Task: estimate the HSE06 on r2SCAN geometries result for an O atom (bonded to 1 In and 3 Zn; 2.74 Å from the defect) at an O vacancy (charge +2; the missing O was bonded to 2 In and 2 Zn; nearest metals Zn at 2.5 Å, Zn at 2.5 Å, In at 2.5 Å, In at 3.0 Å and Zn at 3.1 Å) in amorphous In-Ga-Zn oxide (In:Ga:Zn = 2:1:3) (remark: such values missed their lab check; a learned potential made the glass).
Answer: C_Q (e²qQ/h) of ¹⁷O -2.94 MHz

Q: What does harmonic transition-state theory on optB88-vdW//rev-vdW-DF2 give for the reaction Hf(N(CH3)2)2* → Hf(CH3NCH2)(N(CH3)2)* + H* on Hf/N-terminated HfN(100) (remark: the same calculation in rev-vdW-DF2 missed its lab check on barriers; the program warned about an electronic state; the barrier may be too low, as DFT didn't follow the whole path)?
A: The log10 of the forward rate constant in s⁻¹ at 200 °C is 7.4, the log10 of the forward rate constant in s⁻¹ at 300 °C is 8.3, the log10 of the forward rate constant in s⁻¹ at 400 °C is 9.0 and the base-10 logarithm of the per-site reverse rate constant in s⁻¹ at 300 °C and unit coverages is 6.2.

Q: What does ωB97M-V//ωB97X-D3(BJ) give for the gas-phase dissociation Htriaz⁺ (rearranged) → (CH3)2CHNHNNC(CH3)2⁺ + H (parent molecule: 1,3-diisopropyltriazene) (remark: not checked against measurements; the ion is at best metastable)?
A: The dissociation energy (T = 0 K) is 1.86 eV.

Task: estimate the transition-state theory on HSE06-D3(BJ)//r2SCAN+rVV10 result for dicarbonyl(methylcyclopentadienyl)(nitrosyl)molybdenum adsorbed on a full inhibitor layer of acetylacetone (enol) (bound by Hacac + OH* → C5H7O2* + H2O; 3.6 per nm²), less one molecule per cell, on a-Al2O3 with a surface OH coverage of 7.2 per nm² (1.11 nm² cell, gas at 10 Pa) (remark: not checked against measurements; one patch of a glass that a learned potential made; the slab has a lower form; with estimated vibrations).
Answer: log10(θ) at adsorption-desorption equilibrium for the intact molecule, 250 °C, reactions ignored -8.3

Q: What does HSE06-D3(BJ)//r2SCAN+rVV10 give for the reaction HfCl3* → HfCl2* + Cl* (further dissociation; following HfCl4 → HfCl3* + Cl*; the grafted Hf is bonded to three O of the surface) on non-crystalline InGaZnO4 with an adsorbate-free surface (1.16 nm² cell) (remark: one patch of a glass that a learned potential made; other bonds change too)?
A: The theoretical HOMO–LUMO gap of the thin slab at the TS (including surface states) is 3.08 eV and the theoretical thin-slab band gap including surface states with the products adsorbed is 3.09 eV.

Task: estimate the harmonic transition-state theory on rev-vdW-DF2 result for the splitting of surface-bound PH into adsorbed hydrogen and phosphorus atoms on Ni/Si-terminated NiSi(111) (remark: this method missed its lab check on barriers).
Answer: log10 of the forward rate constant in s⁻¹ at 200 °C 12.0, log10 of the forward rate constant in s⁻¹ at 300 °C 12.2, log10 of the forward rate constant in s⁻¹ at 400 °C 12.4 and base-10 logarithm of the per-site reverse rate constant in s⁻¹ at 300 °C and unit coverages 4.8

Q: What does RPBE-D3//r2SCAN+rVV10 give for NF3 on Si0.5Ge0.5(100)-(2×1):Cl, one Cl on every dimer atom (coverage 0.82 per nm², reacted: split into NF (on Ge and Si), F (on Si) and F (on Ge), 2 F-N bonds opened) (remark: not checked against measurements; one random arrangement of the alloy; other products may be lower)?
A: The adsorption energy with surface reaction, referenced to the gas-phase molecule (exothermic negative) is -4.02 eV.

Task: estimate the a collision-limit estimate on PBE0-D3(BJ) result for the gas-phase reaction Ga(OAc)3 → Ga(OAc)2 + OAc (remark: not checked against measurements).
Answer: common logarithm of an upper bound on the high-pressure-limit rate constant in s⁻¹ at 200 °C -26.5, common logarithm of an upper bound on the high-pressure-limit rate constant in s⁻¹ at 300 °C -18.3 and common logarithm of an upper bound on the high-pressure-limit rate constant in s⁻¹ at 400 °C -12.6

Q: What does r2SCAN+rVV10 give for a single W atom adsorbed on the Cu(100) surface at a biaxial tensile strain of 3% (remark: functionals disagree on its spin)?
A: The shortest interatomic distance to Cu at the top of the lowest hopping barrier is 2.38 Å, the height above the topmost atom of the clean surface at the saddle point of the lowest-barrier hop is 1.69 Å, the QTAIM (Bader) charge at the saddle point of the lowest-barrier hop is 0.25 e and the Hirshfeld spin moment (absolute value) of the diffusing adatom at the top of the lowest hopping barrier is 3.65 μ_B.

Task: estimate the rev-vdW-DF2 result for the dissociation of SiH3OCH(CH2N(CH3)2)(CH3)* into dmap* and SiH3* on the Ni(111) surface (dmap: 1-dimethylamino-2-propoxide) (remark: this method missed its lab check; the path may rise further; it probably has a faster way to split; only an estimate, as no saddle converged; further bonds break past the saddle).
Answer: energy barrier for the surface reaction from the adsorbed initial state 0.19 eV and transition-state level on the energy profile, with the gas-phase reactant as zero -0.60 eV

Q: What does LAK give for Al9Ni2Sr in P6/mmm, No. 191 (r2SCAN structure)?
A: The areal ballistic conductance for transport normal to the (0001) plane is 0.425 ×10¹⁵ S/m², the areal ballistic conductance for transport normal to the (10-10) plane is 0.353 ×10¹⁵ S/m², the areal ballistic conductance for transport normal to the (11-20) plane is 0.354 ×10¹⁵ S/m² and the areal ballistic conductance for transport normal to the (10-11) plane is 0.416 ×10¹⁵ S/m².

Q: What does BEEF-vdW on rescaled rev-vdW-DF2 geometries give for subsurface interstitial O under the Al-terminated Al3Ti(110) surface (the most weakly bound atom of an adsorbed layer of 5.7 O atoms/nm² (4 per cell), with the others left on the surface, most stable site 2.15 to 4.3 Å deep) (remark: the same calculation in rev-vdW-DF2 missed its lab check on pure metals; reference state: metastable, as a structure with another adatom moved lies lower)?
A: The ΔE vs. O(ads) is 1.64 eV.